Simulation summary

* isolated system of one neutral helium atom and one neutral ruthenium atom, lowest-energy state found, with respect to the isolated atoms: scalar-relativistic LDA (remark: not checked against measurements) interaction energy (0.3 Å apart) 786.4 eV, interaction energy (0.35 Å apart) 552.1 eV, interaction energy (0.4 Å apart) 392.2 eV, interaction energy (0.45 Å apart) 282.1 eV, interaction energy (0.5 Å apart) 205.7 eV, interaction energy (0.6 Å apart) 113.8 eV
* isolated system of one neutral lithium atom and one neutral neon atom, lowest-energy state found, with respect to the isolated atoms: scalar-relativistic PBE0 (remark: not checked against measurements) interaction energy (0.25 Å apart) 483.3 eV, interaction energy (0.3 Å apart) 326.1 eV, interaction energy (0.35 Å apart) 232.6 eV, interaction energy (0.4 Å apart) 174.7 eV, interaction energy (0.45 Å apart) 137.3 eV, interaction energy (0.5 Å apart) 111.0 eV
* an isolated pair of neutral Al and Ge atoms, lowest electronic state found, relative to the separate atoms: scalar-relativistic r2SCAN (remark: not checked against measurements) interaction energy (1.8 Å apart) 0.745 eV, interaction energy (2 Å apart) -1.319 eV, interaction energy (2.2 Å apart) -2.343 eV
* an isolated pair of neutral Mo and Sb atoms, lowest electronic state found, relative to the separate atoms: scalar-relativistic ωB97M-V (remark: not checked against measurements) interaction energy (0.35 Å apart) 8404.2 eV, interaction energy (0.4 Å apart) 5766.0 eV, interaction energy (0.45 Å apart) 4135.2 eV, interaction energy (0.5 Å apart) 3072.1 eV, interaction energy (0.6 Å apart) 1768.0 eV, interaction energy (0.7 Å apart) 1025.5 eV
* isolated system of one neutral silicon atom and one neutral titanium atom, lowest-energy state found, with respect to the isolated atoms: scalar-relativistic Hartree-Fock (remark: not checked against measurements) interaction energy (0.15 Å apart) 10712.6 eV, interaction energy (0.2 Å apart) 6131.1 eV, interaction energy (0.25 Å apart) 3887.0 eV, interaction energy (0.3 Å apart) 2670.5 eV, interaction energy (0.35 Å apart) 1834.8 eV, interaction energy (0.4 Å apart) 1285.3 eV
* an isolated pair of neutral Li and Mn atoms, lowest electronic state found, relative to the separate atoms: scalar-relativistic MP2 (remark: not checked against measurements) interaction energy (0.3 Å apart) 703.7 eV, interaction energy (0.35 Å apart) 477.5 eV, interaction energy (0.4 Å apart) 335.9 eV, interaction energy (0.45 Å apart) 244.3 eV, interaction energy (0.5 Å apart) 182.9 eV, interaction energy (0.6 Å apart) 108.4 eV
* isolated system of one neutral chlorine atom and one neutral arsenic atom, lowest-energy state found, with respect to the isolated atoms: scalar-relativistic CCSD(T) (remark: not checked against measurements) interaction energy (0.4 Å apart) 2026.0 eV, interaction energy (0.45 Å apart) 1497.1 eV, interaction energy (0.5 Å apart) 1110.7 eV, interaction energy (0.6 Å apart) 605.6 eV, interaction energy (0.7 Å apart) 354.6 eV, interaction energy (0.8 Å apart) 222.8 eV
* isolated system of one neutral oxygen atom and one neutral iridium atom, lowest-energy state found, with respect to the isolated atoms: scalar-relativistic PBE0 (remark: not checked against measurements) interaction energy (0.5 Å apart) 914.2 eV, interaction energy (0.6 Å apart) 494.8 eV, interaction energy (0.7 Å apart) 270.4 eV